Computed values

Ru2NiCu2Al5 (Cm)
functional: vdW-DF
calculated E_gap: 0.00 eV

C₂H₄N₂Se₂ (#14)
functional: r2SCAN+D3(BJ)
average volume per atom: 13.4 Å^3/atom

PtRu (#123), [001]–[100] shear strain: +3.38%
functional: DFT-r2SCAN
avg. NN distance rNN: 2.706 Å
minimum distance from Pt to its nearest neighbors: 2.706 Å
maximum first-shell bond length around platinum: 2.772 Å

GdI₃, two-dimensional crystal
functional: PBEsol+U
net spin moment: 1.75 μB/atom